RPBE//r2SCAN+rVV10 run on clean Nb(110) surface after uptake of 1.1 S atoms/nm², periodic surface cell, 0.92 nm² in area (remark: r2SCAN+rVV10 missed its lab check on level shifts) finished: vacuum level relative to the Fermi level = 4.50 eV, work function change relative to the unmodified surface = 0.12 eV
RPBE//r2SCAN+rVV10 run on W(110), with half a layer of O in threefold hollows (2×1), after adsorbing 10.6 Cl per nm², 1.13 nm² cell (remark: a rebuilt layer, which a real surface needn't reach; r2SCAN+rVV10 missed its lab check on level shifts) finished: vacuum level relative to the Fermi level = 5.94 eV, work function change relative to the unmodified surface = 1.09 eV